First-principles data

According to SevenNet-l3i5 (machine-learned potential), the (100) surface of Hf4CN (Cmmm) (3.8 Å film) has a surface energy γ of 1.7 J m-2.
At the DFT (PBEsol) level, ScInN$_2$ (C2/m) shows an E$_{form}$ of -0.9 eV per atom.